[PBE] ZrSiO4, (001)-oriented film, thickness ~13 Å, S replacing the outermost O atoms: ionization energy = 5.9 eV
[rSCAN] SnPb4Te5(11-20) surface in R-3m, #166, 9.1 Å slab: ionization energy = 4.9 eV
[PET-OMAD-S (machine-learned potential)] Ta6AsP5 in P-62m, #189: bulk modulus = 193 GPa
[LDA] ordered In0.5Ga0.5S in P3m1, #156, atomically thin sheet, thickness 1 layer (remark: doubtful): ionization energy = 6.3 eV
[PBE+D3(BJ)] Mo3WTe7S in Pm, #6: density of states within about 0.4 eV of the Fermi level = 0.342 states/eV per atom, energy of mixing from WMo3Te8 and WMo3S8 in the Pm structure = 26.95 meV/atom
[r²SCAN] Al9NiFeBa in P-6m2, #187: density of states within about 0.4 eV of the Fermi level = 0.232 states/eV per atom
[PBEsol] BiSnSbTe4, neutral Te antisite on the Bi site in a sheet, 28-site supercell (remark: doubtful: the moment doesn't fit the electron count, so bands are partly filled on this k-mesh): net spin moment of the cell = 0.524 μB, largest spin moment on one atom = 0.177 μB
[PET-MAD-S 1.6 (machine-learned potential)] Ga2NAs(11-20) surface in R3m, #160, 5.4 Å slab: surface energy = 0.5 J/m2
[PET-MAD-S 1.6 (machine-learned potential)] Sn2AuPd in P-3m1, #164: formation energy = -0.3 eV/atom
[PBE] ordered W0.25Mo0.75N(11-20) surface in P-6m2, #187, 5.7 Å slab (remark: doubtful: it includes the strain energy of another functional's geometry): surface energy = 2.3 J/m2
[MACE-MPA-0 (machine-learned potential)] AlPO4(001) surface in P2_1, #4, 13.5 Å slab: surface energy = 1.0 J/m2
[PBEsol] AlScYN3(11-20) surface in P3m1, #156, 6.4 Å slab: electron affinity = 2.1 eV